Computed values

1. low-density amorphous structure of InGaZnO4 at 5.53 grams per cubic centimetre, O atom (bonded to 1 In and 2 Ga; to 1 In and 3 Ga without the defect; 3.28 Å from the defect) at interstitial H (charge -1; as a hydroxyl; nearest metals In at 2.5 Å, In at 2.7 Å, Ga at 2.9 Å, In at 3.0 Å and Ga at 3.0 Å): DFT (r2SCAN) (remark: not checked against measurements; a learned potential made the glass; it may ionize in a larger cell; metals trap two of the electrons, and in HSE06 such forms are almost never as stable as charge +1; without the cell's charged background, about 0.2 eV higher per unit of positive charge; with the core hole its sign may differ) O 1s binding energy shift in the initial-state approximation, relative to the O mean in the pristine film -0.07 eV, initial-state ΔBE(O 1s) vs. the same atom without the defect -0.21 eV
2. ruthenium metal, vacancy-mediated Zr diffusion on the Ru sublattice, path: the lowest for long-range travel: DFT (PBEsol) (remark: a rival form or path lies close; this method missed its lab check) migration volume (positive if pressure raises the barrier) 2.8 Å³, biaxial strain sensitivity of the activation energy for migration, (001) plane, tension positive -66 meV/%, lower limit over orientations of the slope of hopping barrier versus tensile strain, uniaxial loading along [100] -72 meV/%, maximum strain derivative of the migration barrier over orientations, uniaxial stress along [100] (tensile strain positive) 37 meV/%
3. CH3N(C)CH2* dissociation to CH3N(C)CH* + H* at the (111) surface of rhodium: harmonic transition-state theory on rev-vdW-DF2 (remark: this method missed its lab check on barriers) log10 k_fwd (s⁻¹) at 200 °C 6.9, log10 k_fwd (s⁻¹) at 300 °C 8.1, log10 k_fwd (s⁻¹) at 400 °C 9.0, log10 k_b (s⁻¹ per site, unit coverages) at 300 °C 7.8
4. tantalum disilicide (P6222), Mg diffusing interstitially: PBEsol on r²SCAN geometries (remark: not checked against measurements) migration barrier E_m (∥ [001]) 1.00 eV, migration energy for three-dimensional diffusion 1.09 eV, highest saddle-point energy along the Mg diffusion path relative to bulk Mg 6.34 eV
5. hydroxylated MgO(111), with 13.1 bridging OH per nm², band of the bend of OH bonded to Hf and three Mg (the higher in wavenumber of 2 such; one mode per cell) at the reacting site after the step O-H* + HfCl4 → O-HfCl3* + HCl, A_cell = 0.9 nm²: r²SCAN+rVV10 (remark: such values missed their lab check in r2SCAN+rVV10; the product may have lower forms) harmonic frequency 901 1/cm, harmonic wavenumber with deuterium substituted for hydrogen 649 1/cm
6. WF6 on an amorphous SiO2 surface with an Si-CH3 density of 4.1 nm⁻², undissociated, 0.69 molecules/nm²: r²SCAN+rVV10 (remark: one small patch, and a learned potential made the glass) d_min(W_ads···H_surf), nonbonded 3.41 Å, largest change in W-F bond length on adsorption 0.008 Å
7. bare (110) face of molybdenum, reaction HfCp(NMe2)3 → Hf(NMe2)3* + C5H5* (HfCp(NMe2)3 = (cyclopentadienyl)tris(dimethylamido)hafnium), 1.12 nm² periodic slab, gas held at 10 Pa: transition-state theory on r²SCAN+rVV10 (remark: this method missed its lab check on sticking probabilities; a higher saddle may lie on the way; crowded by its periodic images; the saddle covers only part of the step; with estimated vibrations) log10(ν / s⁻¹) of the reaction out of the adsorbed state at 250 °C 13.0, log10 of the forward rate constant from the adsorbed state (s⁻¹) at 250 °C 5.2
8. hafnium zirconate (P21), As interstitial, alloy with an ordered atomic arrangement: r²SCAN with HSE06 band edges (remark: a lower state may be missing; such peaks were too low in GaN) peak emission energy E_em for electron capture at charge +2 (if radiative) 1.98 eV